First-principles data

| Compound | Space group | Case | Theory | Average volume per atom [Å³/atom] |
|---|---|---|---|---|
| CuNiRhHf | Pmmm, no. 47 | +0.8% isotropic strain within the (001) plane | GAM | 15 |
| Cu2AuHg5 | I4/mmm, no. 139 | - | r²SCAN | 19 |
| ZrInZn2 | P4/mmm | - | optB88-vdW | 18 |
| VMoCr2N4 | P3m1, no. 156 | +0.8% isotropic strain within the (0001) plane | PBEsol | 9 |